Calculated properties

| crystal | space group | system | theory | remark | formation enthalpy [eV per atom] | experiment |
|---|---|---|---|---|---|---|
| hexagonal AgZn<sub>3</sub>Cd<sub>6</sub>Sr | P-6m2 | - | PBEsol | - | -0.12 | - |
| Cr2Pd3Pt3 | Fmmm | - | LDA | - | -0.12 | - |
| monoclinic SnRuCe | C2/m | - | PET-OMat-S (machine-learned potential) | - | -0.63 | - |
| orthorhombic RuV<sub>2</sub> | Cmcm | - | r2SCAN | - | -0.37 | - |
| orthorhombic PdSrP | Amm2 | - | HSE06 | - | -1.11 | - |
| monoclinic Cu<sub>5</sub>Rh<sub>2</sub> | C2/c | - | r2SCAN+D3(BJ) | - | 0.07 | - |
| monoclinic Ca<sub>5</sub>SrSe<sub>6</sub> | C2/m | - | r2SCAN+D3(BJ) | - | -2.36 | - |
| hexagonal Cu<sub>3</sub>Co<sub>11</sub> | P-6m2 | - | PBEsol | - | 0.06 | - |
| KHO | P21/c | - | HSE06 | - | -1.35 | KHO (P21/m): formation enthalpy = -425.85 kJ/mol, or -1.4712 eV/atom (298 K) |
| monoclinic HfTaV2S8 | P2/m, monoclinic | ultrathin sheet, 1-layer-thick film | rev-vdW-DF2 | - | -1.12 | - |
| orthorhombic ordered Ta<sub>0.5</sub>Nb<sub>0.5</sub>Mo | Cmm2 | - | rev-vdW-DF2 | doubtful: it includes the strain energy of another functional's geometry | -0.07 | - |
| YCoSi | P4/nmm | - | PBEsol | - | -0.82 | - |
| hexagonal B<sub>6</sub>P<sub>5</sub>N | P-62m | - | LDA | doubtful: it includes the strain energy of another functional's geometry | -0.07 | - |
| orthorhombic BeCsF<sub>3</sub> | P2<sub>1</sub>2<sub>1</sub>2<sub>1</sub> | - | LDA | doubtful: it includes the strain energy of another functional's geometry | -3.31 | - |
| Ti6AsPO | Cm | - | mBEEF | doubtful: it includes the strain energy of another functional's geometry | -1.28 | - |
| trigonal Zn<sub>2</sub>LaSrSi<sub>2</sub> | P-3m1 | - | HSE06 | doubtful: it includes the strain energy of another functional's geometry | -0.58 | - |
| orthorhombic Co<sub>2</sub>ScLaGeSi | Imm2 | - | LDA | doubtful: it includes the strain energy of another functional's geometry | -0.71 | - |
| monoclinic WZnCd<sub>2</sub>O<sub>6</sub> | P2<sub>1</sub>/c | - | r2SCAN | - | -1.77 | - |
| monoclinic Sn<sub>5</sub>PbS<sub>6</sub> | C2/m | - | LDA | doubtful: it includes the strain energy of another functional's geometry | -0.54 | - |
| Cd2Ge2PBi2As | C2 | - | PBEsol | - | 0.10 | - |
| rhombohedral BiAu<sub>3</sub>Mg<sub>4</sub> | R-3m | - | HSE06 | - | -0.44 | - |
| monoclinic Zn<sub>2</sub>Cu<sub>4</sub>Y<sub>3</sub> | C2/m | - | r2SCAN+rVV10 | doubtful: it includes the strain energy of another functional's geometry | -0.30 | - |
| monoclinic AuAgK<sub>2</sub>S<sub>2</sub> | C2/m | - | PET-MAD-S 1.6 (machine-learned potential) | - | -0.86 | - |
| rhombohedral HgMnTe<sub>2</sub> | R-3m | - | r2SCAN | doubtful: it includes the strain energy of another functional's geometry | -0.25 | - |